DFT results

| Compound | Space group | Functional | Average volume per atom [Å3/atom] |
|---|---|---|---|
| CdHg3S2TeSe | Amm2 | PBEsol | 28.4 |
| intermetallic NiRu7 | P-6m2 | r²SCAN | 13.2 |
| ordered CoSi0.25Ge0.75 | Cm | LDA | 12.2 |
| LiNiH3 (lithium nickel hydride) | R-3m | r²SCAN | 6.6 |